TlMn(BO3)2 (space group P-1)
functional: r²SCAN+U
hole effective mass at 20° from [1−11]: 3.1 m₀
hole effective mass at 10° from [1−1−1]: 3.8 m₀
hole effective mass at 22° from [11−1]: 7.1 m₀

CsKMoSe4 (space group P21/m)
functional: r²SCAN+rVV10
hole effective mass along the b axis: 0.53 m₀
mh* (3° from a): 0.98 m₀
effective mass of holes at 3° to the ab-plane normal: 31 m₀

VO(OH) (space group Pnma)
functional: r²SCAN+U
hole effective mass along the b axis: 2.4 m₀
hole effective mass along the c axis: 2.5 m₀
effective mass of holes in the a direction: 7.2 m₀

V2O2(AsO4) (space group P212121)
functional: r²SCAN+U
effective mass of holes in the a direction: 6.4 m₀
hole effective mass along the c axis: 7.0 m₀
hole effective mass along the b axis: 8.5 m₀

SrCoZr2N4 (space group Cmcm)
functional: r2SCAN
hole effective mass along the c axis: 1.5 m₀
hole effective mass along the b axis: 4.9 m₀
effective mass of holes in the a direction: 5.3 m₀

C16H10 (space group P21/c)
functional: r²SCAN+rVV10
effective mass of holes in the a direction: 0.83 m₀
hole effective mass along the b axis: 0.88 m₀

CsNa2GdBr6 (space group R3)
functional: r²SCAN+rVV10
in-plane (ab) hole effective mass: 2.4 m₀
hole effective mass along the c axis: 18 m₀

CaBiO2Br (space group P21/m)
functional: r2SCAN
effective hole mass along a direction tilted 6° from the c axis: 1.3 m₀
hole effective mass along the b axis: 1.8 m₀
effective hole mass along a direction tilted 6° from the normal to the b–c plane: 1.8 m₀

Rb2VOF5 (space group I4mm)
functional: r2SCAN
in-plane (ab) hole effective mass: 26 m₀
hole effective mass along the c axis: 14 m₀

Rb2S3 (space group Cmc21)
functional: r²SCAN+rVV10
hole effective mass along the c axis: 3.1 m₀
effective mass of holes in the a direction: 4.0 m₀
hole effective mass along the b axis: 11 m₀

SrNpN3 (space group C2/m)
functional: r2SCAN
hole effective mass along the c axis: 0.26 m₀
hole effective mass along the b axis: 0.27 m₀

BaSeCl (space group Immm)
functional: r²SCAN+rVV10
effective mass of holes in the a direction: 1.1 m₀
hole effective mass along the b axis: 1.1 m₀

CsCeGeSe4 (space group P21)
functional: r²SCAN+rVV10
hole effective mass along the b axis: 34 m₀

Cd4BeTe5 (space group I-4)
functional: r²SCAN+rVV10
in-plane (ab) hole effective mass: 0.59 m₀
hole effective mass along the c axis: 0.62 m₀

C10H17Cl3CuN4O (space group P-1)
functional: r²SCAN+rVV10
effective hole mass along a direction tilted 7° from the c axis: 12 m₀
hole effective mass at 13° from the normal to the ac plane: 35 m₀

GdLuCu2O2S2 (space group P4mm)
functional: r2SCAN
in-plane (ab) hole effective mass: 0.90 m₀
hole effective mass along the c axis: 4.1 m₀

PbY2Br2 (space group R-3m)
functional: r²SCAN+rVV10
in-plane (ab) hole effective mass: 0.51 m₀
hole effective mass along the c axis: 10 m₀

C12H14N4 (space group P-1)
functional: r²SCAN+rVV10
effective mass of holes in the a direction: 1.6 m₀
effective hole mass along a direction tilted 3° from the c axis: 3.4 m₀
hole effective mass along b*: 37 m₀

LiTlSnBr6 (space group P-31c)
functional: r²SCAN+rVV10
in-plane (ab) hole effective mass: 1.1 m₀
hole effective mass along the c axis: 0.51 m₀

Ni5(SeO3)4Cl2 (space group P-1)
functional: r²SCAN+U
hole effective mass at 27° from [1−11]: 12 m₀
hole effective mass at 24° from [111]: 28 m₀

Ba3Zr2VO9 (space group C2/m)
functional: r²SCAN+U
hole effective mass at 21° from [10−1]: 2.9 m₀
hole effective mass along the b axis: 4.8 m₀
effective mass of holes in the [101] direction: 21 m₀

Cs3(BF4)F2 (space group Cmc21)
functional: r2SCAN
hole effective mass along the c axis: 6.7 m₀

AgNiAuF6 (space group P-31c)
functional: r²SCAN+U
in-plane (ab) hole effective mass: 7.9 m₀
hole effective mass along the c axis: 5.6 m₀

Cs2NpO2(SO4)2 (space group P21/c)
functional: r2SCAN
hole effective mass along the b axis: 44 m₀